Computed values

## clean NiAl(110) slab, C atom (bonded to 3 H and C; one of 2 alike) of intact adsorbed HNEt2, adsorbate coverage of 1.08 per nm²
RPBE ΔSCF on r²SCAN+rVV10 geometries results
remark: its lab check passed, but had no case like this; the hole is probably overscreened in this small cell
C 1s core-electron binding energy (CEBE) from EF on a scale anchored to one measured line: 285.26 eV

## clean α-Al2O3(0001) surface, C atom (bonded to H and 2 C) of intact adsorbed pyrrole, adsorbate coverage of 0.73 per nm²
r²SCAN ΔSCF on r²SCAN+rVV10 geometries results
C 1s core-electron binding energy (CEBE) from the adsorbate-free substrate's vacuum level on a scale anchored to one measured line: 289.99 eV

## clean Mo(110), C atom (bonded to 2 H, O and C; one of 4 alike) of intact adsorbed Si(OEt)4, adsorbate coverage of 0.89 per nm²
r²SCAN ΔSCF on r²SCAN+rVV10 geometries results
remark: its lab check passed, but had no case like this; partly dissociated, with a bond stretched by over 18%
C 1s core-electron binding energy (CEBE) from EF on a scale anchored to one measured line: 286.45 eV

## α-cristobalite SiO2(101) surface with 4.9 Si-CH3 groups per nm², surface C atom (bonded to 3 H, and to O of the adsorbate; 0.9 Å above the adsorbate-free surface's top heavy atom) beside reacted O2 (turned into CH3O2 (with CH3 from the slab, on Si)), adsorbate coverage of 0.61 per nm²
PBEsol ΔSCF on r²SCAN+rVV10 geometries results
remark: its lab check passed, but had no case like this; other products may be lower
C 1s core-electron binding energy (CEBE) from the adsorbate-free substrate's vacuum level on a scale anchored to one measured line: 291.43 eV

## clean NiSi(010) surface (indexed in Pnma with b as the shortest axis), C atom (bonded to 3 H and N; one of 4 alike) of intact adsorbed SiH2(NMe2)2, adsorbate coverage of 0.89 per nm²
r²SCAN ΔSCF on r²SCAN+rVV10 geometries results
remark: its lab check passed, but had no case like this; the thin slab distorts; the surface is metastable, as it has a lower form; the hole is probably overscreened in this small cell; a charge-transfer final state, so the main line may lie higher
C 1s core-electron binding energy (CEBE) from EF on a scale anchored to one measured line: 286.54 eV

## clean Ru(0001), C atom (in C14H17Ru; bonded to 3 H and C) of the adsorbed product of the step Ru(EtCp)2 → C14H17Ru* + H* (Ru(EtCp)2 dissociates at a C-H bond of an ethyl's CH3), adsorbate coverage of 0.99 per nm²
RPBE ΔSCF on r²SCAN+rVV10 geometries results
remark: its lab check passed, but had no case like this; the product may have lower forms; the hole is probably overscreened in this small cell; a charge-transfer final state, so the main line may lie higher
C 1s core-electron binding energy (CEBE) from EF on a scale anchored to one measured line: 285.91 eV

## bare GaN(10-10), C atom (in C5H7O2; bonded to H and 2 C) of reacted acetylacetone (enol) (split into C5H7O2 (on Ga) and H (on N)), coverage 1.01 per nm²
r²SCAN ΔSCF on r²SCAN+rVV10 geometries results
remark: its lab check passed, but had no case like this; other products may be lower
C 1s core-electron binding energy (CEBE) from the adsorbate-free substrate's vacuum level on a scale anchored to one measured line: 289.22 eV

## bare non-crystalline InGaZnO4, C atom (bonded to 2 H, C and Zn, and to Zn of the surface) of intact adsorbed ZnEt2, adsorbate coverage of 0.86 per nm²
PBEsol ΔSCF on r²SCAN+rVV10 geometries results
remark: its lab check passed, but had no case like this; one small patch, and a learned potential made the glass; at best metastable, as a reacted form is lower
C 1s core-electron binding energy (CEBE) from the adsorbate-free substrate's vacuum level on a scale anchored to one measured line: 290.34 eV